First-principles data

We ran ωB97M-V (Psi4, def2-TZVPD, basis: jul-cc-pV(5+d)Z) on gas-phase (HO)3Si–OH and found that its Si-O bond energy is 5.941 eV. When gas-phase F3Si–OSiF3 is calculated with CCSD(T) at the basis limit, the Si-O bond energy is 6.637 eV, the reaction energy with an F atom is -0.545 eV and the reaction energy with a CF radical is -0.990 eV.